NdFe4Al8 (space group No. 139), neutral Al-site vacancy (V_Al) (14-fold site), 26-atom cell, from the pure elements by rMS-RPBEl (remark: doubtful: it includes the strain energy of another functional's geometry) → formation energy E_f 2.42 eV
La3Cu4Zn7 (space group No. 12), neutral antisite La on the Cu sublattice (La_Cu) (9-fold site), 28-atom cell, from the pure elements by DFT-r2SCAN → formation energy E_f 1.01 eV
TlPdF3 (space group No. 221), neutral Tl-site vacancy (V_Tl), 40-atom cell, from the pure elements by PET-MAD-S 1.6 (machine-learned potential) → formation energy E_f 2.02 eV
Y2Pt3AgGe4 (space group P-4m2), neutral Y-on-Pt antisite (5-fold site), 30-atom cell, from the pure elements by DFT-r2SCAN → formation energy E_f 3.08 eV
monoclinic V6C5 (space group C2/m), neutral C vacancy (site 3 of 3), 33-atom cell, C-rich by DFT-PBEsol → formation energy E_f 1.43 eV
Zr3Rh2AuAl3 (space group No. 189), neutral N in an interstitial position (N_i), 27-atom cell, from the pure elements by PET-OMAD-S (machine-learned potential) → formation energy E_f -1.02 eV
Sb4Se3 (space group No. 166), neutral Sb-site vacancy (V_Sb) (3-fold site), 28-atom cell, Sb-rich by HSE06+D3(BJ) (remark: doubtful: it includes the strain energy of another functional's geometry) → formation energy E_f 2.49 eV
Mg6Bi2N (space group Fm-3m), neutral Mg-on-Bi antisite, 36-atom cell, from the pure elements by DFT-HSE06 (remark: doubtful: it includes the strain energy of another functional's geometry) → formation energy E_f 0.78 eV